Simulation summary

cubic Rb3Bi (Fm-3m) by r2SCAN+rVV10 => net magnetic moment 0.00 μB/atom
GaFe3Si2 (P4/mmm) by r2SCAN => shear modulus 145 GPa, Young's modulus 364 GPa